First-principles data

When a C atom (in C4H10O2Sb; bonded to 3 H and C; one of 2 alike) of the adsorbed product of the step O-H* + Sb(OEt)3 → O-Sb(OEt)2* + EtOH on α-cristobalite SiO₂(101) surface with 4.9 single silanol groups per nm² (coverage 0.61 per nm²) is calculated with r²SCAN ΔSCF on r²SCAN+rVV10 geometries (remark: its lab check passed, but had no case like this; the product may have lower forms; less sure, as electrons probably drifted into a level that the hole pulls down), the C 1s BE (vs. E_vac of the adsorbate-free surface, one-point calibration to experiment) is 290.02 eV. When CH₃NCCH on the Al/Cu-terminated (101) facet of the θ phase of CuAl₂ is calculated with RPBE//rev-vdW-DF2 (remark: the same calculation in rev-vdW-DF2 missed its lab check), the energy of formation from CH₄(g), NH₃(g) and H₂(g) is 5.18 eV. When an O atom (bonded to 1 Ga and 3 Zn at 1.84 to 2.10 Å) in a-Ga-Zn-O (cation ratio Ga:Zn = 2:1) (defect-free, quenched sample 6) is calculated with r²SCAN with semicore states (remark: such values missed their lab check; a learned potential made the glass), the C_Q(¹⁷O) is -2.65 MHz. When the aqueous oxidation of the Si-Si bond of SiH(OH)-SiH2 in the ring SiH(OH)(SiH2)5 (a cluster model of amorphous silicon) by H2O2 (3 further explicit waters, etchant at 1 mol/L, multistep oxidation) is calculated with ωB97M-V/SMD//B3LYP-D4 (remark: this method missed its lab check; the change with temperature is unreliable), the Gibbs free energy barrier at 80 °C (largest rise from the reactants or any preceding minimum) is 100.8 kJ/mol and the common logarithm of the transition-state theory (TST) rate per bond per second in 1 molar etchant at 80 °C is -2.0. We ran ωB97M-V/SMD//B3LYP-D4 on Ge-Ge bond cleavage in Ge(OH)F₂-GeH₃ (a cluster model of germanium) by HF₂⁻ in aqueous solution (3 further explicit waters, etchant at 1 mol/L, associative path) (remark: this method missed its lab check) and found that its fourth transition-state electronic energy relative to separated reactants (2×H transfer) is 60.9 kJ/mol and its ΔE_elec of the product complex vs. separated reactants is -67.6 kJ/mol. When Ge_Zr-Si_Zr in monoclinic zirconia (charge 0, atom: Si with 4 O at 1.65 to 1.71 Å, part of the defect) is calculated with r²SCAN ΔSCF (remark: such values missed their lab check; the frozen core may make Si's shifts 10 to 20% too large), the Si 2p core-level shift with respect to Si_Zr in the 0 charge state is -0.19 eV, the initial-state contribution to the Si 2p core-level shift relative to substitutional Si on the Zr site in charge state 0 is -0.22 eV and the final-state contribution to the Si 2p core-level shift relative to Si on the Zr site in charge state 0 is 0.03 eV. When the band of the Si-N stretch of NH2 bonded to Si (mixed with the motion of the slab's own bonds; the higher in wavenumber of 2 such; one mode per cell) at the reacting site after the step N-H* + HfCl4 → N-HfCl3* + HCl on amorphous Si₃N₄ with surface NH₂ (4.3 nm⁻²) and NH (4.3 nm⁻²) (1.2 nm² cell) is calculated with PBEsol (remark: such values missed their lab check in r2SCAN+rVV10; one small patch, and a learned potential made the glass; the product may have lower forms), the harmonic wavenumber is 887 cm^-1. When the reaction Ge-Se + HCl → Ge-Cl + H-Se of one molecule with one Ge-Se bond in amorphous-phase GeSe (at one 2.4 Å bond picked as typical, with the attacked Ge bonded to 4 Se, and the leaving Se to 2 Ge at an angle of 98° to the bond, in the product) is calculated with r²SCAN+rVV10 (remark: a learned potential made the glass), the distance of the departing selenium atom from the attacked germanium atom is 3.36 angstrom, the Ge–Cl_mol distance at the attacked Ge is 2.25 angstrom, the d(Cl_molecule–H_transferred) is 2.80 angstrom and the Se(leaving)–H(transferred) distance is 1.48 angstrom. When the point defect Irᵢ in monoclinic hafnium oxide (P2₁/c, no. 14) (charge 0, spin 1/2, about C1 symmetry, nucleus: O with 4 Hf at 2.06 to 2.38 Å, 2.54 Å from the atom with the most spin) is calculated with DD-PBE0 on HSE06 geometries (remark: this charge is never the stable one), the ¹⁷O A_iso is -8.83 MHz, the A_dip(¹⁷O) (A∥ = A_iso + 2A_dip) is -2.54 MHz, the ¹⁷O CQ is -1.05 MHz and the Voronoi atomic spin population ρ is 0.017 electrons. We ran r2SCAN on Ti replacing Ru at the coincidence heterointerface of RuAl(110) and the Ta-terminated (0001) face of WC-prototype TaN (substituting on the most compressed Ru site, one solute atom per 1.51 nm², matched at 6:10 surface cells, rotated by 24.7°, TaN strained by 1.6% and -0.5%) (remark: not checked against measurements; an idealized interface, with no sites tried inside the TaN) and found that its ΔE_seg from a substitutional site in bulk RuAl (negative = attractive) is 0.51 eV. When the point defect Si_Cd in zinc-blende cadmium telluride is calculated with HSE06 (remark: a further charge may be stable), the most positive stable charge state is 2 e and the lowest stable charge state is 0.00 e. We ran PBEsol on r²SCAN geometries on Bi migration by the vacancy mechanism in TiSi2 (Fddd) (on Si's site, paired with a vacancy of Si, axes a < b < c) (remark: not checked against measurements) and found that its vacancy–solute binding energy, positive for attraction is 0.77 eV. When gaseous GeH(NH2) (name: amidohydridogermanium) is calculated with G0W0@ωB97X-D3(BJ)//ωB97X-D3(BJ), the electron binding energy of occupied level 1, numbered downward from the highest with degenerate levels taken together is 9.1 eV, the electron binding energy of occupied level 2, numbered downward from the highest with degenerate levels taken together is 10.5 eV, the electron binding energy of occupied level 3, numbered downward from the highest with degenerate levels taken together is 12.6 eV, the electron binding energy of occupied level 4, numbered downward from the highest with degenerate levels taken together is 16.9 eV and the electron binding energy of occupied level 5, numbered downward from the highest with degenerate levels taken together is 17.4 eV. When an O atom (bonded to 2 In and 1 Ga; 2.73 Å from the defect) at interstitial H (charge +1; as a hydroxyl; nearest metals Zn at 2.3 Å, Ga at 2.4 Å, In at 2.6 Å, Ga at 3.0 Å and In at 3.0 Å) in non-crystalline In–Ga–Zn oxide with [In]:[Ga]:[Zn] = 3:2:1 is calculated with r2SCAN (remark: not checked against measurements; a learned potential made the glass; without the cell's charged background, about 0.2 eV higher per unit of positive charge; with the core hole its sign may differ), the initial-state ΔBE(O 1s) vs. the O mean in the defect-free film is 0.19 eV and the initial-state contribution to the O 1s binding energy shift, referenced to the same atom with no defect present is 0.23 eV. When a free-standing (001) film of 3 cation layers cut from α-PbO2-type (Pbcn) SnO2 (indexed on a 4.7 × 5.7 × 5.2 Å cell, bare) is calculated with HSE06 on r²SCAN+rVV10 geometries (remark: not checked against measurements; the k-mesh can miss a band edge), the E_vac − E_CBM(bulk) averaged over both faces is 6.06 eV. When the point defect Cr_Si in 3C-silicon carbide (3C polytype, charge +1, spin 1/2, about D2d symmetry, nucleus: Cr with 4 C at 1.89 to 1.90 Å, part of the defect and with the most spin) is calculated with r²SCAN on HSE06 geometries (remark: not checked against measurements), the ⁵³Cr quadrupolar coupling constant CQ is -22.6 MHz.